Computed values

[HSE06 on r2SCAN geometries] low-density amorphous structure of InGaZnO4 at 5.24 grams per cubic centimetre, In atom (bonded to 6 O; 3.68 Å from the defect) at interstitial H (charge -1; as H on metal; nearest metals In at 1.8 Å, Zn at 2.0 Å, Zn at 2.4 Å, Zn at 2.5 Å and In at 3.2 Å) (remark: such values missed their lab check, which had only other elements; a learned potential made the glass; usually not the lowest form at this charge): quadrupole coupling C_Q of ¹¹⁵In = -162 MHz
[HSE06 on r2SCAN geometries] amorphous indium gallium zinc oxide with an atomic ratio of In:Ga:Zn = 3:1:1, In atom (bonded to 6 O; 3.55 Å from the defect) at interstitial H (charge -1; as H on metal; nearest metals In at 1.7 Å, In at 2.1 Å, In at 3.1 Å, In at 3.5 Å and Ga at 4.0 Å) (remark: such values missed their lab check, which had only other elements; a learned potential made the glass; usually not the lowest form at this charge; includes a lasting rearrangement of the glass; the sign means little, as η is near 1): quadrupole coupling C_Q of ¹¹⁵In = -183 MHz
[HSE06 on r2SCAN geometries] amorphous indium gallium zinc oxide with an atomic ratio of In:Ga:Zn = 3:1:2, In atom (bonded to 6 O; 3.02 Å from the defect) at interstitial H (charge -1; as a hydroxyl; nearest metals Zn at 2.3 Å, Ga at 2.4 Å, Zn at 2.7 Å, In at 2.8 Å and Ga at 2.8 Å) (remark: such values missed their lab check, which had only other elements; a learned potential made the glass; it may ionize in a larger cell; metals trap two of the electrons, and in HSE06 such forms are almost never as stable as charge +1; includes a lasting rearrangement of the glass): quadrupole coupling C_Q of ¹¹⁵In = -279 MHz
[LAK on r2SCAN geometries] amorphous In-Ga-Zn oxide (In:Ga:Zn = 2:1:3), In atom (bonded to 6 O; 3.62 Å from the defect) at an O vacancy (charge 0; the missing O was bonded to 1 In and 2 Zn; nearest metals In at 1.2 Å, Zn at 2.3 Å, Zn at 2.4 Å, In at 3.0 Å and Zn at 3.1 Å) (remark: such values missed their lab check, which had only other elements; a learned potential made the glass; includes a lasting rearrangement of the glass): quadrupole coupling C_Q of ¹¹⁵In = -232 MHz
[HSE06 on r2SCAN geometries] amorphous indium gallium zinc oxide with an atomic ratio of In:Ga:Zn = 2:1:1, In atom (neighbours O at 2.04, 2.11, 2.13, 2.16, 2.17 and 2.54 Å; nearest metal Zn at 3.16 Å; 3.64 Å from the defect) at an O vacancy (charge +2; the missing O was bonded to 1 In and 2 Ga; nearest metals Ga at 2.3 Å, In at 2.5 Å, Ga at 2.6 Å, In at 3.1 Å and In at 3.6 Å) (remark: such values missed their lab check, which had only other elements; a learned potential made the glass): quadrupole coupling C_Q of ¹¹⁵In = 261 MHz, field-gradient asymmetry η = 0.63
[LAK on r2SCAN geometries] amorphous In2O3, In atom (bonded to 6 O; 2.55 Å from the defect) at interstitial H (charge -1; as a hydroxyl; nearest metals In at 2.3 Å, In at 2.6 Å, In at 2.7 Å, In at 2.8 Å and In at 3.0 Å) (remark: such values missed their lab check, which had only other elements; a learned potential made the glass; it may ionize in a larger cell; metals trap two of the electrons, and in HSE06 such forms are almost never as stable as charge +1; includes a lasting rearrangement of the glass): quadrupole coupling C_Q of ¹¹⁵In = 71 MHz
[r2SCAN] amorphous indium gallium zinc oxide with an atomic ratio of In:Ga:Zn = 10:1:1, In atom (bonded to 4 O and 1 H; to 4 O without the defect; 2.28 Å from the defect) at interstitial H (charge -1; as H on metal; nearest metals In at 1.9 Å, In at 2.3 Å, In at 2.9 Å, Ga at 3.1 Å and Ga at 3.4 Å) (remark: such values missed their lab check, which had only other elements; a learned potential made the glass; usually not the lowest form at this charge): quadrupole coupling C_Q of ¹¹⁵In = -158 MHz, field-gradient asymmetry η = 0.67
[HSE06 on r2SCAN geometries] amorphous oxide of In and Ga in the atomic ratio 3:1, In atom (bonded to 6 O at 2.14 to 2.29 Å), defect-free, quenched sample 3 (remark: such values missed their lab check, which had only other elements; a learned potential made the glass): quadrupole coupling C_Q of ¹¹⁵In = -181 MHz
[LAK on r2SCAN geometries] amorphous indium gallium zinc oxide with an atomic ratio of In:Ga:Zn = 2:1:2, In atom (with a share of the trapped electrons; neighbours O at 2.15, 2.15, 2.17 and 2.20 Å; nearest metal Zn at 2.73 Å; 1.88 Å from the defect) at an O vacancy (charge 0; the missing O was bonded to 1 In, 1 Ga and 2 Zn; nearest metals Zn at 1.5 Å, Ga at 1.7 Å, In at 1.9 Å, Zn at 2.6 Å and Zn at 3.6 Å) (remark: such values missed their lab check, which had only other elements; a learned potential made the glass): quadrupole coupling C_Q of ¹¹⁵In = -79 MHz, field-gradient asymmetry η = 0.54
[HSE06 on r2SCAN geometries] amorphous oxide of In and Zn in the atomic ratio 1:1, In atom (bonded to 5 O and 1 H; to 6 O without the defect; 2.20 Å from the defect) at an O vacancy holding one H (charge +1; as H on metal; the missing O was bonded to 2 In and 1 Zn; nearest metals In at 2.0 Å, Zn at 2.1 Å, In at 2.2 Å, In at 3.1 Å and Zn at 3.7 Å) (remark: such values missed their lab check, which had only other elements; a learned potential made the glass): quadrupole coupling C_Q of ¹¹⁵In = 257 MHz
[HSE06 on r2SCAN geometries] amorphous indium gallium zinc oxide with an atomic ratio of In:Ga:Zn = 4:1:1, In atom (bonded to 5 O; to 6 O without the defect; 2.35 Å from the defect) at an O vacancy (charge 0; the missing O was bonded to 4 In; nearest metals In at 1.7 Å, In at 1.9 Å, In at 2.4 Å, In at 2.7 Å and In at 3.5 Å) (remark: such values missed their lab check, which had only other elements; a learned potential made the glass): quadrupole coupling C_Q of ¹¹⁵In = -128 MHz